Calculated properties

Compound	System	Method	Remark	Result
amorphous gallium zinc oxide with an atomic Ga:Zn ratio of 5:1	O atom (neighbours Ga at 1.88 Å (which has 5 O), Zn at 1.91 Å (4 O), Ga at 2.01 Å (5 O)), undefected host, quenched structure no. 3, broadening width 1 eV, energies corrected to reproduce the experimental peak in ZnO	r²SCAN with half a core hole	such values missed their lab check; a learned potential made the glass	onset of the O K-edge absorption (where the cross-section reaches 0.25 Mb) 532.05 eV; centroid of the O K-edge absorption (over 528 to 548 eV) 539.14 eV; peak energy of the O K-edge absorption (1st of 2 peaks) 534.0 eV; peak energy of the O K-edge absorption (2nd of 2 peaks) 539.8 eV
amorphous In-Ga-Zn-O (In:Ga:Zn = 1:3:2)	O atom (bonded to 2 Ga and 2 Zn; to 1 Ga and 3 Zn without the defect; 1.65 Å from the defect) at an O vacancy with one H 3.9 Å away (charge -1; as H on metal; the missing O was bonded to 1 Ga and 3 Zn; the metals nearest to the vacant site are Ga at 1.6 Å, Zn at 1.6 Å, Ga at 2.0 Å, Ga at 3.2 Å and Ga at 3.3 Å)	HSE06 on r²SCAN geometries	such values missed their lab check; a learned potential made the glass; it may ionize in a larger cell; metals trap two of the electrons, and in HSE06 such forms are almost never as stable as charge +1; the sign means little, as η is near 1	quadrupole coupling C_Q of ¹⁷O 2.83 MHz
N replacing Si near the interface of Si3N4 on Si(001)	z = 4.3 Å into Si, with z = 0 at interface 1	HSE06	one site in one model; shallow levels aren't counted	stable charge with the Fermi level at the VBM of Si 1 e; stable charge with the Fermi level at the CBM of Si -1 e
adlayer of NiCp on Al-terminated Ni2Al3(10-11)	simulation cell of 1.93 nm² in the surface plane	r²SCAN+rVV10//rev-vdW-DF2	not checked against measurements	mean formation energy per adsorbate (0.5 per nm², against Ni(s), CH4(g) and H2(g)) 4.10 eV; mean formation energy per adsorbate (1.0 per nm², against Ni(s), CH4(g) and H2(g)) 4.10 eV; mean formation energy per adsorbate (1.6 per nm², against Ni(s), CH4(g) and H2(g)) 4.12 eV; mean formation energy per adsorbate (2.1 per nm², against Ni(s), CH4(g) and H2(g)) 4.12 eV; mean formation energy per adsorbate (2.6 per nm², against Ni(s), CH4(g) and H2(g)) 4.30 eV; mean formation energy per adsorbate (3.1 per nm², against Ni(s), CH4(g) and H2(g)) 4.50 eV
lone Ni adatom on stepped Cu(111) at the B step (triangular microfacet)	-	transition-state theory on PBEsol with r²SCAN+rVV10's prefactor	the same calculation in r2SCAN+rVV10 missed its lab check on barriers; the prefactor is assumed, and may be tenfold off; only a scale, as the barrier is under 3 kT	rate per path of descending the step by exchange (100 °C) 1.1e+11 s⁻¹; rate per path of descending the step by exchange (250 °C) 2.6e+11 s⁻¹; rate per path of descending the step by exchange (400 °C) 4.2e+11 s⁻¹
gas-phase reaction of the rhodium amidinate complex Rh(Me-amd)(CO)2 with atomic oxygen to form Rh(CH3NC(CH2)NCH3)(CO)2 and OH	Me-amd: N,N'-dimethylacetamidinate	ωB97X-D3(BJ)	-	reaction entropy at 298 K and 1 bar 20.6 J/(mol K); zero-point contribution to the reaction enthalpy -13.6 kJ/mol
reaction 1/2 [CoCl2]2(g) + SiH4(g) → Co(s) + SiCl2(g) + 2 H2(g)	-	ωB97M(2) with measured sublimation enthalpies	the same calculation in ωB97M-V missed its lab check	reaction enthalpy at 298 K -0.19 eV
an extra Sn atom in amorphous Ni50Zr50	relaxed from the largest voids, mean over sites	PBEsol on r²SCAN geometries	not checked against measurements; a learned potential made the glass	solution energy (against bulk Sn) -0.38 eV